Computed values

A substitutional Li impurity at the Cu site in Y₂CuTe [P2₁/m, No. 11] (site fraction 1/8) was studied in HSE (remark: doubtful: it includes the strain energy of another functional's geometry), where its substitution energy equals 0.66 eV.